Computed values

PBEsol on r2SCAN geometries run on amorphous HfO2 between TiN(001) electrodes with 5.2 more O per nm², N vacancy (4.3 Å into the electrode from the electrode's outer plane; nearest its centre are Ti at 2.2 Å, Ti at 2.2 Å and Ti at 2.2 Å) in a stack (remark: atoms' shifts narrowly missed their lab check; one small model of the interface; the stack has a lower, rebuilt form; includes a wider rearrangement of the stack) finished: initial-state Ti 2p binding-energy shift caused by the defect (one atom 2.2 Å from the defect's centre, the 4th highest in value of 4 sorts there) = -0.38 eV, initial-state Ti 2p binding-energy shift caused by the defect (mean over 2 atoms 2.2 Å from the defect's centre, the 3rd highest in value of 4 sorts there) = -0.26 eV, defect-induced Ti 2p BE shift without final-state effects (one atom 2.2 Å from the defect center, 2nd highest signed value of the 4 site types there) = -0.22 eV, initial-state Ti 2p core-level shift (CLS) in binding energy due to the defect for a single atom at 2.2 Å from its centre (highest in value of 4 inequivalent sites there) = -0.14 eV, initial-state N 1s binding-energy shift caused by the defect (mean over 2 atoms 3.0 Å from the defect's centre, the 6th highest in value of 6 sorts there) = -0.52 eV, initial-state N 1s binding-energy shift caused by the defect (one atom 3.0 Å from the defect's centre, the 5th highest in value of 6 sorts there) = -0.31 eV
PBEsol on r2SCAN geometries run on amorphous Al2O3 between TiN(001) electrodes with 5.2 more O per nm², N vacancy (4.3 Å into the electrode from the electrode's outer plane; nearest its centre are Ti at 2.2 Å, Ti at 2.2 Å and Ti at 2.2 Å) in a stack (remark: atoms' shifts narrowly missed their lab check; one small model of the interface; the stack has a lower, rebuilt form) finished: defect-induced initial-state Ti 2p binding-energy shift averaged over 4 atoms 2.2 Å from the defect center (lower-valued of 2 site types at that distance) = -0.33 eV, mean defect-induced chemical shift of the titanium 2p binding energy (initial state, 2 atoms, higher-valued of 2 environments at 2.2 Å from the defect centre) = -0.18 eV, defect-induced initial-state N 1s binding-energy shift averaged over 10 atoms 3.0 Å from the defect center (lower-valued of 2 site types at that distance) = 0.06 eV, initial-state N 1s core-level shift (CLS) in binding energy due to the defect for a single atom at 3.0 Å from its centre (higher in value of 2 inequivalent sites there) = 0.10 eV